Computed values

## GaN(10-10) with Ga–F and N–H capping, one per top atom, after 2.0 N per nm² have each given way to 3 F, removal of one surface atom as GaF3(g), A = 0.99 nm² per surface cell
rev-vdW-DF2//r²SCAN+rVV10 results
remark: not checked against measurements; a rebuilt layer, which a real surface needn't reach; an upper bound
removal energy (at the easiest site found, with any ligands taken from the surface): 1.63 eV

## diamond(111), with one H on each top C atom, after adsorbing 13.7 H per nm², removal of one surface atom as CH4(g), 0.88 nm² cell
HSE06//r²SCAN+rVV10 results
remark: not checked against measurements; a rebuilt layer, which a real surface needn't reach; an upper bound
removal energy (at the easiest site found, with any ligands taken from the surface): 4.20 eV

## initially bare Au(100), after adsorbing 11.9 I per nm², removal of one surface atom as AuI(g), 1.34 nm² cell
RPBE//r²SCAN+rVV10 results
remark: not checked against measurements; a lower structure may exist; a rebuilt layer, which a real surface needn't reach; an upper bound
removal energy (at the easiest site found, with any ligands taken from the surface): 1.26 eV

## initially bare GaAs(110), after adsorbing 3.0 Br per nm², removal of one surface atom as AsBr3(g), 1.35 nm² cell
HSE06//r²SCAN+rVV10 results
remark: not checked against measurements; a rebuilt layer, which a real surface needn't reach; an upper bound
removal energy (at the easiest site found, with any ligands taken from the surface): 4.09 eV

## W(110), with half a layer of O in threefold hollows (2×1), after adsorbing 3.5 F per nm², removal of one surface atom as WOF4(g), 1.13 nm² cell
rev-vdW-DF2//r²SCAN+rVV10 results
remark: not checked against measurements; an upper bound
removal energy (at the easiest site found, with any ligands taken from the surface): 6.21 eV

## fluorinated m-HfO2(001), 7.6 bridging F nm⁻², after an uptake of 1.9 HF nm⁻², removal of one surface atom as H2O(g), A = 1.05 nm² per surface cell
RPBE//r²SCAN+rVV10 results
remark: not checked against measurements; an upper bound; the starting surface has a lower form
removal energy (at the easiest site found, with any ligands taken from the surface): 1.07 eV

## I-adsorbed InP(110) (θ = 12.2 I/nm², initially adsorbate-free surface), removal of one surface atom as PI3(g), A = 1.47 nm² per surface cell
rev-vdW-DF2//r²SCAN+rVV10 results
remark: not checked against measurements; a lower structure may exist; a rebuilt layer, which a real surface needn't reach; an upper bound
removal energy (at the easiest site found, with any ligands taken from the surface): 1.54 eV

## 4H-SiC(11-20) dosed from the pristine state to 11.2 adsorbed HCl per nm², removal of one surface atom as CCl4(g), A = 1.07 nm² per surface cell
HSE06//r²SCAN+rVV10 results
remark: not checked against measurements; a rebuilt layer, which a real surface needn't reach; an upper bound
removal energy (at the easiest site found, with any ligands taken from the surface): 8.16 eV

## rearranged form of bare C54-TiSi2(001), after adsorbing 5.1 O per nm², removal of one surface atom as SiO(g), 1.57 nm² cell
rev-vdW-DF2//r²SCAN+rVV10 results
remark: not checked against measurements; a rebuilt layer, which a real surface needn't reach; an upper bound
removal energy (at the easiest site found, with any ligands taken from the surface): 3.89 eV

## initially clean Al(100) after adsorption of 12.6 I atoms per nm², removal of one surface atom as AlI(g), A = 1.27 nm² per surface cell
rev-vdW-DF2//r²SCAN+rVV10 results
remark: not checked against measurements; a lower structure may exist; a rebuilt layer, which a real surface needn't reach; an upper bound; its electronic state is in doubt; may include the layer's own relaxation
removal energy (at the easiest site found, with any ligands taken from the surface): 0.92 eV

## initially pristine α-Al2O3(1-102) with HF adsorbed at 6.6 nm⁻², removal of one surface atom as AlF3(g), A = 1.22 nm² per surface cell
HSE06//r²SCAN+rVV10 results
remark: not checked against measurements; an upper bound
removal energy (at the easiest site found, with any ligands taken from the surface): 4.21 eV

## Cl-terminated Ge(100)-(2×1), one Cl per dimer atom, removal of one surface atom as GeCl(g), A = 1.28 nm² per surface cell
r²SCAN+rVV10 results
remark: not checked against measurements; an upper bound
removal energy (at the easiest site found, with any ligands taken from the surface): 4.75 eV

## hydroxyl-terminated MgO(111) slab with 13.1 bridging OH per nm², modified by substituting Br for 13.1 OH per nm², removal of one surface atom as MgBr2(g), A = 0.92 nm² per surface cell
r²SCAN+rVV10 results
remark: not checked against measurements; a rebuilt layer, which a real surface needn't reach; an upper bound
removal energy (at the easiest site found, with any ligands taken from the surface): 2.66 eV

## β-Si3N4(0001) with 6.0 NH2 and 6.0 NH per nm², after adsorbing 0.7 HF per nm², removal of one surface atom as NH3(g), 1.50 nm² cell
RPBE//r²SCAN+rVV10 results
remark: not checked against measurements; an upper bound
removal energy (at the easiest site found, with any ligands taken from the surface): -0.03 eV

## initially clean Pd(111) after adsorption of 5.1 F atoms per nm², removal of one surface atom as PdF2(g), A = 0.79 nm² per surface cell
r²SCAN+rVV10 results
remark: not checked against measurements; an upper bound; its electronic state is in doubt; r2SCAN+rVV10's magnetism here may be an artefact
removal energy (at the easiest site found, with any ligands taken from the surface): 4.67 eV

## initially bare cubic TaN(100), after replacing 2.6 N per nm² by 3 F each, removal of one surface atom as TaF(g), 0.77 nm² cell
rev-vdW-DF2//r²SCAN+rVV10 results
remark: not checked against measurements; an upper bound; its electronic state is in doubt; r2SCAN+rVV10's magnetism here may be an artefact; the starting surface has a lower form
removal energy (at the easiest site found, with any ligands taken from the surface): 8.19 eV

## α-quartz SiO2(0001) with 9.7 F per nm², after replacing 0.7 O per nm² by 2 F each, removal of one surface atom as SiF4(g), 1.44 nm² cell
RPBE//r²SCAN+rVV10 results
remark: not checked against measurements; an upper bound
removal energy (at the easiest site found, with any ligands taken from the surface): 1.64 eV

## Cl-covered Si(111) at 3.9 Cl atoms/nm², starting from the clean (2×2) reconstruction with adatoms and rest atoms, removal of one surface atom as SiCl2(g), A = 1.53 nm² per surface cell
RPBE//r²SCAN+rVV10 results
remark: not checked against measurements; an upper bound
removal energy (at the easiest site found, with any ligands taken from the surface): 3.47 eV

## initially bare anatase TiO2(101), after adsorbing 7.8 HCl per nm², removal of one surface atom as H2O(g), 1.16 nm² cell
r²SCAN+rVV10 results
remark: not checked against measurements; a rebuilt layer, which a real surface needn't reach; an upper bound
removal energy (at the easiest site found, with any ligands taken from the surface): 0.68 eV

## initially bare tetragonal SrTiO3(001), SrO-ended, after adsorbing 7.4 HBr per nm², removal of one surface atom as H2O(g), 1.21 nm² cell
RPBE//r²SCAN+rVV10 results
remark: not checked against measurements; a rebuilt layer, which a real surface needn't reach; an upper bound
removal energy (at the easiest site found, with any ligands taken from the surface): 0.50 eV

## surface of amorphous InGaZnO4, initially clean, with HF adsorbed at an areal density of 3.4 nm⁻², removal of one surface atom as GaF3(g), A = 1.16 nm² per surface cell
r²SCAN+rVV10 results
remark: not checked against measurements; a rebuilt layer, which a real surface needn't reach; an upper bound; one patch of a glass that a learned potential made
removal energy (at the easiest site found, with any ligands taken from the surface): 6.82 eV

## initially clean Ir(100) after adsorption of 13.6 Cl atoms per nm², removal of one surface atom as IrCl(g), A = 1.18 nm² per surface cell
r²SCAN+rVV10 results
remark: not checked against measurements; a rebuilt layer, which a real surface needn't reach; an upper bound
removal energy (at the easiest site found, with any ligands taken from the surface): 5.98 eV

## initially clean Ru(10-10) after adsorption of 6.5 Br atoms per nm², removal of one surface atom as Ru(g), A = 0.92 nm² per surface cell
rev-vdW-DF2//r²SCAN+rVV10 results
remark: not checked against measurements; an upper bound; its electronic state is in doubt; r2SCAN+rVV10's magnetism here may be an artefact
removal energy (at the easiest site found, with any ligands taken from the surface): 7.70 eV

## Cl-adsorbed AlN(10-10) (θ = 6.5 Cl/nm², initially adsorbate-free surface), removal of one surface atom as AlCl3(g), A = 0.93 nm² per surface cell
rev-vdW-DF2//r²SCAN+rVV10 results
remark: not checked against measurements; a rebuilt layer, which a real surface needn't reach; an upper bound
removal energy (at the easiest site found, with any ligands taken from the surface): 5.90 eV

## hexagonal La2O3(0001) surface, bare to begin with, after 3.3 O per nm² were each replaced by 2 Cl, removal of one surface atom as LaCl3(g), A = 1.20 nm² per surface cell
r²SCAN+rVV10 results
remark: not checked against measurements; a rebuilt layer, which a real surface needn't reach; an upper bound
removal energy (at the easiest site found, with any ligands taken from the surface): 6.85 eV

## Cl-adsorbed In0.5Ga0.5As(110) (θ = 1.4 Cl/nm², initially adsorbate-free surface), removal of one surface atom as In(g), A = 1.46 nm² per surface cell
HSE06//r²SCAN+rVV10 results
remark: not checked against measurements; a rebuilt layer, which a real surface needn't reach; an upper bound; the alloy is an ordered stand-in
removal energy (at the easiest site found, with any ligands taken from the surface): 4.36 eV

## rearranged form of bare monoclinic ZrO2(001), after adsorbing 8.4 HCl per nm², removal of one surface atom as ZrCl4(g), 1.07 nm² cell
rev-vdW-DF2//r²SCAN+rVV10 results
remark: not checked against measurements; a rebuilt layer, which a real surface needn't reach; an upper bound
removal energy (at the easiest site found, with any ligands taken from the surface): 1.72 eV

## initially bare Si0.5Ge0.5(100)-p(2×2) with buckled dimers after adsorption of 8.2 Cl per nm², removal of one surface atom as GeCl4(g), A = 1.23 nm² per surface cell
HSE06//r²SCAN+rVV10 results
remark: not checked against measurements; a rebuilt layer, which a real surface needn't reach; an upper bound; one random arrangement of the alloy
removal energy (at the easiest site found, with any ligands taken from the surface): 4.41 eV

## initially bare C-type (bixbyite) Y2O3(111) after HCl adsorption to a surface coverage of 9.3 per square nanometer, removal of one surface atom as YCl3(g), A = 1.94 nm² per surface cell
r²SCAN+rVV10 results
remark: not checked against measurements; a rebuilt layer, which a real surface needn't reach; an upper bound
removal energy (at the easiest site found, with any ligands taken from the surface): 3.12 eV

## initially clean Ag(111) after adsorption of 1.2 F atoms per nm², removal of one surface atom as Ag(g), A = 0.86 nm² per surface cell
r²SCAN+rVV10 results
remark: not checked against measurements; an upper bound
removal energy (at the easiest site found, with any ligands taken from the surface): 3.80 eV

## initially bare Mo(100), after adsorbing 10.1 Br per nm², removal of one surface atom as MoBr4(g), 0.79 nm² cell
r²SCAN+rVV10 results
remark: not checked against measurements; an upper bound; r2SCAN+rVV10's magnetism here may be an artefact
removal energy (at the easiest site found, with any ligands taken from the surface): 5.57 eV

## initially clean Ta(110) after adsorption of 6.5 O atoms per nm², removal of one surface atom as TaO2(g), A = 0.92 nm² per surface cell
RPBE//r²SCAN+rVV10 results
remark: not checked against measurements; an upper bound
removal energy (at the easiest site found, with any ligands taken from the surface): 7.33 eV